splitting of SiH₃OC(CH₃)(CHC(CH₃)(O))* on Ni(111) into co-product adsorbates acetylacetonate (acac*) and SiH₃*, acac: acetylacetonate by RPBE//rev-vdW-DF2 (remark: a lower, chelated state may have been missed; the path may rise further; it probably has a faster way to split; only an estimate, as no saddle converged; the reactant is unbound in this method, so this means little) => activation barrier from the adsorbed reactant 0.60 eV
splitting of surface-bound SiCl₂ into surface-bound SiCl and Cl on the Ni/Si-terminated (111) face of NiSi already carrying 13.0 adsorbed silicon atoms per square nanometer, surface cell area 1.16 nm² by r²SCAN+rVV10//rev-vdW-DF2 (remark: the same calculation in rev-vdW-DF2 missed its lab check on clean surfaces' barriers) => activation barrier from the adsorbed reactant 0.68 eV, reverse activation barrier from the separately adsorbed products 0.95 eV, energy of the transition state relative to the gas-phase reactant -1.63 eV, energy of the transition state less that on the clean surface, both relative to the gas 0.83 eV
decomposition of chemisorbed or physisorbed CH₃C(CH₂)CH₃ to surface-bound CH₃C(CH₂)CH₂ and H on Al/Ni-terminated NiAl(110) by optB88-vdW//rev-vdW-DF2 (remark: the same calculation in rev-vdW-DF2 missed its lab check) => activation barrier from the adsorbed reactant 0.96 eV, energy of the transition state relative to the gas-phase reactant 0.39 eV
NH₃(a) → NH₂(a) + H(a) on the Ru(101̄5) facet by r²SCAN+rVV10//rev-vdW-DF2 (remark: the same calculation in rev-vdW-DF2 missed its lab check) => activation barrier from the adsorbed reactant 0.86 eV, energy of the transition state relative to the gas-phase reactant -0.62 eV
Si₂H₆* dissociation to 2 SiH₃* on Mo(111) by rev-vdW-DF2 (remark: this method missed its lab check; it probably has a faster way to split) => activation barrier from the adsorbed reactant 0.02 eV, energy of the transition state relative to the gas-phase reactant -2.00 eV
splitting of adsorbed Ta(CH₃)₃Cl₂ into adsorbed Ta(CH₃)₃Cl and one chlorine adatom on the nitrogen-terminated (101̄1) plane of epsilon-phase TaN by r²SCAN+rVV10//rev-vdW-DF2 (remark: the same calculation in rev-vdW-DF2 missed its lab check; it probably has a faster way to split) => activation barrier from the adsorbed reactant 0.23 eV, energy of the transition state relative to the gas-phase reactant -3.57 eV
the reaction HCO* → CO* + H* on Si-terminated NiSi2(111) by r²SCAN+rVV10//rev-vdW-DF2 (remark: the same calculation in rev-vdW-DF2 missed its lab check) => activation barrier from the adsorbed reactant 0.97 eV
dissociation of adsorbed MoO₂Cl into adsorbed MoO₂ and Cl on Mo/N-terminated β-Mo₂N(001) by r²SCAN+rVV10//rev-vdW-DF2 (remark: the same calculation in rev-vdW-DF2 missed its lab check; may include the slab's own magnetism) => activation barrier from the adsorbed reactant 0.35 eV
the reaction HCO* → CH* + O* on Rh(111) precovered with 4.0 CHC per nm², 1.01 nm² cell by RPBE//rev-vdW-DF2 (remark: the surface itself rearranges; the layer rearranges into a lower form than its reference; counts from the reactant's rearranged layer) => activation barrier from the adsorbed reactant 1.74 eV
SiH₃N(CH₃)₂(ads) → N(CH₃)₂(ads) + SiH₃(ads) on Si-terminated t-MoSi₂(112) by rev-vdW-DF2 (remark: this method missed its lab check) => activation barrier from the adsorbed reactant 0.44 eV, energy of the transition state relative to the gas-phase reactant -0.84 eV
SiF₂I₂(ads) → SiF₂I(ads) + I(ads) on Si-terminated Mo₃Si(110) by optB88-vdW//rev-vdW-DF2 (remark: the same calculation in rev-vdW-DF2 missed its lab check; the barrier may be too low, as DFT didn't follow the whole path) => activation barrier from the adsorbed reactant 0.01 eV, energy of the transition state relative to the gas-phase reactant -1.72 eV
loss of one ligand from Ir(acac)2* to give Ir(acac)* + acac* on Ir(111), acac: acetylacetonate by r²SCAN+rVV10//rev-vdW-DF2 (remark: the same calculation in rev-vdW-DF2 missed its lab check; the barrier may be too low, as DFT didn't follow the whole path; DFT didn't follow the whole path; the saddle is mainly another motion than the bond's breaking) => activation barrier from the adsorbed reactant 1.04 eV
SiF₂I(ads) → SiFI(ads) + F(ads) on Si-terminated NbSi₂(101̄2) by optB88-vdW//rev-vdW-DF2 (remark: the same calculation in rev-vdW-DF2 missed its lab check) => activation barrier from the adsorbed reactant 0.60 eV
amidinate ligand transfer to the Al/Sc-terminated Al₃Sc(111) surface (AlH₂(Me-amd)* → AlH₂* + Me-amd*), Me-amd: N,N'-dimethylacetamidinate by rev-vdW-DF2 (remark: this method missed its lab check; DFT didn't follow the whole path) => activation barrier from the adsorbed reactant 0.31 eV, energy of the transition state relative to the gas-phase reactant -1.16 eV
CH₃CH(CH₃)NC(CH₃)NC(CH₂)CH₃(a) → CH₃CH(CH₂)NC(CH₃)NC(CH₂)CH₃(a) + H(a) on the Cu(111) facet by rev-vdW-DF2 (remark: this method missed its lab check) => activation barrier from the adsorbed reactant 1.34 eV
Co/Si-terminated CoSi(100): SiClOC(CH₃)(CHC(CH₃)(O))* -> acac* + SiCl*, acac: acetylacetonate by optB88-vdW//rev-vdW-DF2 (remark: the same calculation in rev-vdW-DF2 missed its lab check; the saddle has no imaginary mode on a rigid slab) => activation barrier from the adsorbed reactant 0.63 eV